[r2SCAN meta-GGA] BaSrMg (F-43m), on the lattice of BaSrIn: electron mean free path λ (300 K) = 2.325 nm
[r2SCAN meta-GGA] Li2RhSb (F-43m): electron mean free path λ (300 K) = 6.263 nm
[r2SCAN meta-GGA] α-Ta, under uniaxial strain of +2.4% in the [111] direction: electron mean free path λ (300 K) = 3.115 nm
[GGA-PBEsol] LiRhGa2 (Fm-3m): electron mean free path λ (300 K) = 5.138 nm
[r2SCAN meta-GGA] Ni2In intermetallic (#227) (remark: doubtful): electron mean free path λ (300 K) = 2.907 nm
[r2SCAN meta-GGA] magnesium yttrium carbide (MgY3C) (#221) (remark: doubtful): electron mean free path λ (300 K) = 1.369 nm
[r2SCAN meta-GGA] La2CuAu (Amm2), on the lattice of La2PtAu: electron mean free path λ (300 K) = 5.230 nm
[r2SCAN meta-GGA] Pd2InAl intermetallic (#225): electron mean free path λ (300 K) = 11.38 nm